free-standing (011) slab of monoclinic (P21/c) Hf₀.₅Zr₀.₅O₂ with 8 cation layers, interleaved Hf and Zr planes, top and bottom surfaces each with 3 HCl adsorbed per 38 Å² cell
functional: r2SCAN on r2SCAN+rVV10 geometries
remark: not checked against measurements; some molecules are loosely bound and turn easily; sensitive to the arrangement of H
magnitude of the difference between its faces' vacuum levels: 0.79 eV

a free-standing (110) film of 8 cation layers cut from polar orthorhombic (Pca21) HfO2, polar axis c, with 1 × (O added as a peroxide) on each face per 36 Å² cell
functional: HSE06 on r2SCAN+rVV10 geometries
remark: not checked against measurements
magnitude of the difference between its faces' vacuum levels: 0.01 eV
change in ionisation energy from the bare film (from the bulk band edge, mean of both faces): 1.26 eV

10-cation-layer free-standing (010) slab of C2/m θ-Al₂O₃, 3 adsorbed H₂O per face per 64 Å² surface unit cell, indices based on a 11.8 × 2.9 × 5.6 Å unit cell
functional: LDA on r2SCAN+rVV10 geometries
remark: not checked against measurements; sensitive to the arrangement of H
magnitude of the difference between its faces' vacuum levels: 0.00 eV

freestanding AlN thin film with (110) surfaces and 10 cation layers derived from the Fm-3m rocksalt structure, 5 adsorbed H₂O per face in a 2×2 cell (46 Å²)
functional: LDA on r2SCAN+rVV10 geometries
remark: not checked against measurements; some molecules are loosely bound and turn easily; sensitive to the arrangement of H
magnitude of the difference between its faces' vacuum levels: 0.00 eV

a free-standing (10-10) film of 4 cation layers cut from hexagonal (P-3m1) La2O3, indexed on a 3.9 × 3.9 × 6.1 Å cell, 2×1 cell, with 2 H2O taken up on each face per 48 Å² cell
functional: HSE06 on r2SCAN+rVV10 geometries
remark: not checked against measurements; sensitive to the arrangement of H
magnitude of the difference between its faces' vacuum levels: 0.21 eV

freestanding (010)-oriented ZrO₂ thin film 6 cation layers thick, cut from the ferroelectric orthorhombic Pca2_1 phase, c as the polar axis, uptake of 4 H₂O per surface in a 27 Å² cell
functional: HSE06 on r2SCAN+rVV10 geometries
remark: not checked against measurements; some molecules are loosely bound and turn easily; sensitive to the arrangement of H
magnitude of the difference between its faces' vacuum levels: 0.02 eV